Simulation summary

1. Br₃Ru [#193]: r2SCAN+rVV10 ε2 at 0.5 eV excluding the intraband (Drude) term 2.8, ε2 at 0.75 eV excluding the intraband (Drude) term 0.84, ε2 at 1 eV excluding the intraband (Drude) term 0.36, ε2 at 1.25 eV excluding the intraband (Drude) term 0.41, ε2 at 1.5 eV excluding the intraband (Drude) term 1.2, ε2 at 2 eV excluding the intraband (Drude) term 3.1
2. CuIrRhS₄ [#74]: DFT (r2SCAN) PDOS(EF) of copper 3d orbitals per eV per atom of Cu 0.55, PDOS(EF) of rhodium 4d orbitals per eV per atom of Rh 0.42, PDOS(EF) of iridium 5d orbitals per eV per atom of Ir 0.75, PDOS(EF) of sulfur 3p orbitals per eV per atom of S 0.53
3. MgRuRhSi [F-43m]: DFT (r2SCAN) position of the reflectivity dip 730 nm, R_min at the reflectivity dip 36 %
4. Nb4Rh5Zn [P4/mmm]: DFT (r2SCAN) ρλ figure of merit along the worst transport axis 9.95 ×10⁻¹⁶ Ω m²
5. Ni4GeB [C2/c]: DFT (r2SCAN) formation enthalpy -0.24 eV/atom
6. FeInO₃ [#62]: r2SCAN+U net spin moment 0.00 μB/atom
7. Ba₂GaGe₃In₄ [#115]: DFT (r2SCAN) calculated energy band gap 0.00 eV
8. B₂Na₂O₇Y₂ [#14]: r2SCAN shifted to the HSE06 gap static index of refraction (electronic only) 1.73, electronic contribution to the dielectric constant 3.01, optical constant n at 589 nm 1.75, birefringence Δn at long wavelengths 0.029, birefringence value (Δn) at λ = 589 nm 0.030, Abbe value 57